First-principles data

Na2ZrMoO6 (space group R3) was studied in PET-OMAD-S (machine-learned potential) (remark: without LO-TO splitting), where its maximum zone-center phonon frequency (no LO-TO splitting) equals 876 cm⁻¹. In2ZnGeO6 (space group No. 187) was studied in GGA-PBE, where its ΔH_f equals -1.40 eV atom⁻¹. Cu2ZnO4 (space group I41/a) (-1% biaxial strain in the (110) plane) was studied in PET-OMAD-S (machine-learned potential), where its mean atomic volume equals 10.1 Å³ per atom. Na2Se (sodium selenide) (space group No. 194) was studied in r²SCAN, where its modulus of rigidity (Hill average) equals 10.64 GPa, its Young's modulus E in the Hill approximation equals 28.27 GPa, its C11 equals 51.04 GPa, its C12 equals 40.65 GPa and its C13 equals 13.58 GPa.